{"formula": "Mg1 Ni2 O4", "sg": "No. 63", "case": "Sn replacing Ni, 1 in 12", "xc": "r²SCAN", "a-axis length [Å]": 2.879, "lattice constant b [Å]": 9.422, "c [Å]": 9.392, "average distance from the dopant site to its 6 nearest neighbors [Å]": 2.039, "relative variation of the volume per atom [%]": 3.275}
{"formula": "Al2 C1 Ta3", "sg": "No. 213", "case": "Zn replacing Al, 1 in 8", "xc": "r²SCAN", "a-axis length [Å]": 7.057, "average distance from the dopant site to its 12 nearest neighbors [Å]": 2.861, "relative variation of the volume per atom [%]": -0.250}
{"formula": "Ru6Pt", "sg": "R-3m", "xc": "r²SCAN", "a-axis length [Å]": 2.688, "c [Å]": 46.31, "ρ_calc [g cm⁻³]": 13.78, "mean nearest-neighbour (NN) spacing [Å]": 2.646, "minimum distance between any two atoms [Å]": 2.620}
{"formula": "Au1 Cu7 Sn8", "sg": "No. 10", "xc": "r²SCAN", "a-axis length [Å]": 5.089, "lattice constant b [Å]": 8.335, "c [Å]": 7.225}
{"formula": "Al3 Cu1 Ru1", "sg": "No. 107", "xc": "r²SCAN", "a-axis length [Å]": 3.123, "c [Å]": 13.87}
{"formula": "Li2 N2 U1", "sg": "No. 164", "xc": "GGA-PBEsol", "a-axis length [Å]": 3.449, "c [Å]": 5.480}
{"formula": "Br1 Ca1 O1", "case": "Cl replacing Br in a sheet, 1 in 8", "xc": "HSE", "a-axis length [Å]": 4.433, "lattice constant b [Å]": 6.355, "height difference Δz between the highest and lowest atoms [Å]": 6.104, "average distance from the dopant site to its 3 nearest neighbors [Å]": 2.732, "relative change in area per atom [%]": -0.468}
{"formula": "UFe8Al4", "sg": "C2/m", "xc": "GGA-PBEsol", "remark": "doubtful", "a-axis length [Å]": 9.602, "lattice constant b [Å]": 8.377, "c [Å]": 4.694}
{"formula": "Ga2 Pd9 Ta1", "sg": "No. 139", "xc": "r²SCAN", "a-axis length [Å]": 5.520, "c [Å]": 23.39, "ρ_calc [g cm⁻³]": 11.91, "mean nearest-neighbour (NN) spacing [Å]": 2.724, "mean interatomic distance between gallium and its 12 nearest neighbouring atoms [Å]": 2.762}
{"formula": "Ge3 Si7", "sg": "No. 119", "xc": "r²SCAN", "a-axis length [Å]": 3.895, "c [Å]": 27.53}
{"formula": "YNiZn3", "sg": "P21/m", "xc": "r²SCAN", "a-axis length [Å]": 6.276, "lattice constant b [Å]": 4.072, "c [Å]": 6.707, "ρ_calc [g cm⁻³]": 6.833, "mean nearest-neighbour (NN) spacing [Å]": 2.485, "interaxial angle β in the conventional cell [deg]": 102.9}
{"formula": "scandium monoarsenide", "sg": "No. 63", "xc": "r²SCAN", "a-axis length [Å]": 3.868, "lattice constant b [Å]": 6.696, "c [Å]": 12.92, "ρ_calc [g cm⁻³]": 4.759, "mean nearest-neighbour (NN) spacing [Å]": 2.743, "mean interatomic distance between scandium and its 6 nearest neighbouring atoms [Å]": 2.756}